First-principles data

According to r2SCAN+rVV10, YInTe₂ (R3̄m, rhombohedral) (remark: the crystal is unstable) has an energy change ΔE on separating out solid tellurium of 0.73 eV per Te atom.